{"formula": "clean W(100)", "case": "one impact of a neutral 25 eV He atom, projectile launched perpendicular to the surface, aimed to miss top-layer tungsten by 0.90 Å and tungsten 1.5 Å deep by 1.31 Å, 0 K substrate, depths taken from the highest host atom, negative above it", "xc": "r2SCAN molecular dynamics", "remark": "one trajectory, not a mean", "distance from the projectile to the nearest atom at 0.4 fs [angstrom]": 3.49, "distance from the projectile to the nearest atom at 2.2 fs [angstrom]": 2.87, "distance from the projectile to the nearest atom at 4.1 fs [angstrom]": 2.26, "distance from the projectile to the nearest atom at 6 fs [angstrom]": 1.68, "distance from the projectile to the nearest atom at 8.1 fs [angstrom]": 1.21, "distance from the projectile to the nearest atom at 10.5 fs [angstrom]": 1.35}
{"formula": "dimerized Si(100) (2×1) with a single F chemisorbed on every dimer atom", "case": "one impact of a neutral 50 eV Ar atom, at 75° polar incidence onto a 0 K slab, trajectory passing 0.63 Å from F 1.5 Å over the top and 1.83 Å from F 1.5 Å over the top, depths measured from the host's highest atom, positive downward, negative above", "xc": "r2SCAN molecular dynamics", "remark": "one trajectory, not a mean", "distance from the projectile to the nearest atom at 25.9 fs [angstrom]": 3.02, "distance from the projectile to the nearest atom at 30.1 fs [angstrom]": 2.90, "distance from the projectile to the nearest atom at 51.1 fs [angstrom]": 2.27, "distance from the projectile to the nearest atom at 60 fs [angstrom]": 1.41, "distance from the projectile to the nearest atom at 72.9 fs [angstrom]": 2.56, "distance from the projectile to the nearest atom at 111.2 fs [angstrom]": 3.28}